low-density amorphous InGaZnO₄ (4.75 g/cm³), O atom (bonded to 1 In and 2 Ga; 3.06 Å from the defect) at an O vacancy (charge 0; the missing O was bonded to 1 In and 2 Ga; nearest metals Ga at 1.5 Å, In at 1.9 Å, Ga at 2.7 Å, Zn at 3.2 Å and Zn at 3.3 Å) / r²SCAN (remark: not checked against measurements; a learned potential made the glass; with the core hole its sign may differ) / initial-state O 1s core-level binding energy shift relative to the O average in the defect-free film: 0.27 eV / initial-state O 1s core-level shift (CLS) from the same atom's binding energy in the pristine structure: -0.24 eV